{"formula": "C13H14N2", "sg": "P-1", "xc": "r²SCAN+rVV10", "mean Bader charge on carbon atoms [e]": 0.13, "mean Bader charge on hydrogen atoms [e]": 0.07, "mean Bader charge on nitrogen atoms [e]": -1.35}